DFT results

rubidium calcium thorium selenide (Rb<sub>2</sub>CaThSe<sub>4</sub>) (space group P2/m), neutral Th self-interstitial, 32 atoms/cell by DFT-PBEsol (remark: doubtful: the moment doesn't fit the electron count, so bands are partly filled on this k-mesh) → cell spin magnetic moment 1.639 μB, maximum site-projected spin moment 0.158 μB
intermetallic CrPd<sub>9</sub>Ag<sub>2</sub> (space group P4/mmm), Pd-site Cd (site 1 of 4), 1/18 substitution by DFT-PBEsol (remark: not the ground state; doubtful) → cell spin magnetic moment 5.919 μB
Cs2AuMnBr6 (space group I4/mmm), neutral Cs interstitial, 30-atom cell by DFT-r2SCAN → cell spin magnetic moment 13 μB, maximum site-projected spin moment 4.234 μB
SrBi2S4 (space group Cmcm), As substituting for S (next to 4 Bi), 4.17% As by DFT-r2SCAN → cell spin magnetic moment 1 μB, maximum site-projected spin moment 0.581 μB
intermetallic CrGa<sub>3</sub> (space group P4<sub>2</sub>/mnm), neutral missing Ga atom (2-fold site), 32 atoms/cell by r2SCAN+rVV10 (remark: doubtful) → cell spin magnetic moment 3 μB, maximum site-projected spin moment 1.816 μB
lithium manganese antimonide (LiMnSb) (space group P4/nmm), neutral Li antisite on the Mn site, 24 atoms/cell by r2SCAN+rVV10 (remark: doubtful: the moment doesn't fit the electron count, so bands are partly filled on this k-mesh) → cell spin magnetic moment 4.439 μB, maximum site-projected spin moment 4.323 μB
silicon(IV) oxide (space group Ibam), Si-site Cd (site 2 of 2), 16.7% Cd-doped by PBEsol+SOC → cell spin magnetic moment 1.999 μB, maximum site-projected spin moment 0.493 μB, largest magnitude of the atomic orbital moment μ<sub>L</sub> 0.007 μB
zinc chromium aluminum sulfide (ZnCrAlS<sub>4</sub>) (space group Imma), Al-site Si, 1/4 substitution by MS-PBEl → cell spin magnetic moment 11 μB, maximum site-projected spin moment 2.824 μB
scheelite scandium orthovanadate, vanadium-site Pb, 25% Pb-doped by TPSS → cell spin magnetic moment 1 μB, maximum site-projected spin moment 0.175 μB
rubidium potassium mercury telluride (RbKHgTe) (space group F-43m), K-site Sr, 1/8 substitution by DFT-HSE06 (remark: doubtful) → cell spin magnetic moment 1 μB
lithium strontium chromium fluoride (LiSrCrF<sub>6</sub>) (space group P312), neutral Sr self-interstitial, 27 atoms/cell by DFT-PBEsol → cell spin magnetic moment 11 μB
ZrBaAs<sub>2</sub>O<sub>8</sub> (space group C2/m), Ba-site Y, 1/4 substitution by HISS (remark: doubtful) → cell spin magnetic moment 0.000 μB, maximum site-projected spin moment 0.093 μB